First-principles data

crystal & space group & case & theory & remark & ¹⁷O HFC principal value Aii (lowest in magnitude) [MHz] & ¹⁷O principal hyperfine coupling constant (middle by magnitude) [MHz] & ¹⁷O principal hyperfine coupling constant (largest in magnitude) [MHz] & core correction A1c to the ¹⁷O Fermi-contact hyperfine coupling [MHz] \\
\hline
quartz (O₂Si) & P3₂21, No. 154 & C-for-O substitution adjacent to a B-for-Si substitution, charge -1, spin 1, about C1 symmetry, nucleus: O with 2 Si at 1.60 to 1.63 Å, 2.78 Å from the atom with the most spin & HSE & - & -11.5 & -12.4 & -17.5 & 1.44 \\
monoclinic HfO₂ & - & N-for-O substitution adjacent to a C-for-O substitution, charge 0, spin 1/2, on the O site with 4 Hf at a mean 2.20 Å and the O site with 3 Hf at a mean 2.08 Å, about C1 symmetry, nucleus: O with 3 Hf at 2.02 to 2.14 Å, 2.92 Å from the atom with the most spin & HSE & this charge is never the stable one & -4.87 & -5.00 & -16.5 & 2.93 \\